Computed values

monoclinic Ta<sub>2</sub>W<sub>2</sub>CN in P2/m | DFT (PBEsol) | density of states N(E) averaged over approximately E<sub>F</sub> ± 0.2 eV 0.435 states/eV per atom
orthorhombic intermetallic Cu<sub>2</sub>AuAg in Pmm2 | DFT (PBEsol) | density of states N(E) averaged over approximately E<sub>F</sub> ± 0.2 eV 0.320 states/eV per atom | mean carrier speed at the Fermi energy 9.288 10⁵ m/s
bcc gold | LDA (VWN) (remark: doubtful) | density of states N(E) averaged over approximately E<sub>F</sub> ± 0.2 eV 0.277 states/eV per atom
WCrP2Cl2 in P-6m2 | DFT-LDA | density of states N(E) averaged over approximately E<sub>F</sub> ± 0.2 eV 0.829 states/eV per atom
VSnS2Se2, sheet, +1.5% uniaxial strain in its plane, at right angles to a shortest lattice vector | AM05 | density of states N(E) averaged over approximately E<sub>F</sub> ± 0.2 eV 0.501 states/eV per atom | spin polarization around the Fermi energy 52.69 % | maximum site-projected spin moment 0.918 μB
tetragonal MgAlCH in P4/mmm | RPBE | density of states N(E) averaged over approximately E<sub>F</sub> ± 0.2 eV 0.112 states/eV per atom | Hill shear modulus 79.28 GPa | isotropic Young's modulus in the Voigt–Reuss–Hill (VRH) scheme 193.0 GPa | elastic stiffness coefficient c<sub>11</sub> 268.8 GPa | elastic stiffness coefficient c<sub>12</sub> 43.31 GPa | elastic stiffness coefficient c<sub>13</sub> 41.31 GPa
orthorhombic intermetallic WNb<sub>6</sub> in Fmmm | DFT-LDA | density of states N(E) averaged over approximately E<sub>F</sub> ± 0.2 eV 1.184 states/eV per atom
orthorhombic In<sub>3</sub>Sb (indium antimonide) in Pmm2, (100) in-plane biaxial strain of -3.6% | DFT (PBEsol) (remark: doubtful) | density of states N(E) averaged over approximately E<sub>F</sub> ± 0.2 eV 0.552 states/eV per atom | mean carrier speed at the Fermi energy 8.135 10⁵ m/s | strain energy 16.77 meV per atom
Zr2CS MAX phase in P63/mmc | revTPSS | density of states N(E) averaged over approximately E<sub>F</sub> ± 0.2 eV 0.200 states/eV per atom
orthorhombic TaWAs<sub>2</sub> (tantalum tungsten arsenide) in Pmm2, (100)-plane biaxial strain: -3.6%, cell clamped out of plane | r2SCAN meta-GGA | density of states N(E) averaged over approximately E<sub>F</sub> ± 0.2 eV 0.349 states/eV per atom | mean carrier speed at the Fermi energy 4.646 10⁵ m/s | strain energy 75.28 meV per atom | average in-plane stress (tensile positive) -21.76 GPa
cubic intermetallic Fe<sub>7</sub>Mo in Im-3m | DFT-LDA | density of states N(E) averaged over approximately E<sub>F</sub> ± 0.2 eV 0.766 states/eV per atom | spin polarization around the Fermi energy 7.60 % | maximum site-projected spin moment 2.251 μB
LiPt6Pd in P4/mmm, -3% uniaxial strain along [001] | PW91 | density of states N(E) averaged over approximately E<sub>F</sub> ± 0.2 eV 1.042 states/eV per atom
Cu3GaN in Pm-3m, at 10 GPa | r2SCAN+SOC | density of states N(E) averaged over approximately E<sub>F</sub> ± 0.2 eV 0.348 states/eV per atom
tetragonal Sr<sub>2</sub>PbNbO<sub>6</sub> (strontium lead niobium oxide) in P4/mmm | WC | density of states N(E) averaged over approximately E<sub>F</sub> ± 0.2 eV 0.085 states/eV per atom | elastic stiffness coefficient c<sub>11</sub> 282.1 GPa | elastic stiffness coefficient c<sub>12</sub> 64.30 GPa | elastic stiffness coefficient c<sub>13</sub> 48.98 GPa | elastic stiffness coefficient c<sub>33</sub> 242.9 GPa | elastic stiffness coefficient c<sub>44</sub> -80.22 GPa
orthorhombic HgCuO (mercury copper oxide) in Cmme | WC | density of states N(E) averaged over approximately E<sub>F</sub> ± 0.2 eV 0.372 states/eV per atom
rhombohedral intermetallic CuIn in R-3m | DFT-LDA | density of states N(E) averaged over approximately E<sub>F</sub> ± 0.2 eV 0.348 states/eV per atom | mean carrier speed at the Fermi energy 12.29 10⁵ m/s
trigonal In<sub>2</sub>NAs in P3m1, (0001)-plane biaxial strain: +1%, cell clamped out of plane | PBE+D3 | density of states N(E) averaged over approximately E<sub>F</sub> ± 0.2 eV 0.204 states/eV per atom | strain energy 2.093 meV per atom | average in-plane stress (tensile positive) 1.441 GPa
cubic intermetallic Dy<sub>2</sub>IrNi in Fm-3m, +1% uniaxial strain parallel to [001] | r2SCAN meta-GGA (remark: doubtful: the cells may be in different spin or electronic states, so their differences needn't come from the stated change) | density of states N(E) averaged over approximately E<sub>F</sub> ± 0.2 eV 2.501 states/eV per atom | mean carrier speed at the Fermi energy 1.224 10⁵ m/s | spin polarization around the Fermi energy -82.11 %
hexagonal intermetallic CoNi<sub>2</sub>Cu in P-6m2 | DFT (PBE) | density of states N(E) averaged over approximately E<sub>F</sub> ± 0.2 eV 1.204 states/eV per atom | mean carrier speed at the Fermi energy 2.810 10⁵ m/s | spin polarization around the Fermi energy -70.75 % | maximum site-projected spin moment 1.722 μB | Drude plasma energy ħω_p averaged over directions 6.149 eV | ab-plane unscreened plasma frequency 6.250 eV
tetragonal Co<sub>2</sub>NiSi<sub>6</sub> (cobalt nickel silicide) in I4/mmm | DFT (PBE) | density of states N(E) averaged over approximately E<sub>F</sub> ± 0.2 eV 0.255 states/eV per atom
tetragonal intermetallic BaPd<sub>2</sub>Bi<sub>2</sub> in P4/mmm | DFT (PBE) | density of states N(E) averaged over approximately E<sub>F</sub> ± 0.2 eV 0.473 states/eV per atom | Hill shear modulus 17.69 GPa | isotropic Young's modulus in the Voigt–Reuss–Hill (VRH) scheme 47.20 GPa | elastic stiffness coefficient c<sub>11</sub> 83.21 GPa | elastic stiffness coefficient c<sub>12</sub> 21.53 GPa | elastic stiffness coefficient c<sub>13</sub> 35.54 GPa
W6Mo in Fmmm, -0.75% uniaxial strain along [010] | r2SCAN+rVV10 | density of states N(E) averaged over approximately E<sub>F</sub> ± 0.2 eV 0.410 states/eV per atom | strain energy 1.252 meV per atom | uniaxial normal stress (compression negative) -3.355 GPa
trigonal WNbS<sub>2</sub>Se<sub>2</sub> in P3m1, (0001) in-plane biaxial strain of +0.8% | GFN1-xTB (tight binding) | density of states N(E) averaged over approximately E<sub>F</sub> ± 0.2 eV 0.784 states/eV per atom | strain energy 1.320 meV per atom | average in-plane stress (tensile positive) 1.311 GPa
Zr2MnCoSe2 in R3m, -3% biaxial strain in the (0001) plane | DFT-LDA (remark: doubtful) | density of states N(E) averaged over approximately E<sub>F</sub> ± 0.2 eV 0.058 states/eV per atom